At the HSE06 level, Sn on Zn's site with added H near the interface of amorphous Al2O3 on ZnO(11-20) (ZnO side of interface 1, d = 2.3 Å) (remark: one site in one model) shows a net magnetic moment (spin only) in charge state +3 of 0.00 Bohr magnetons.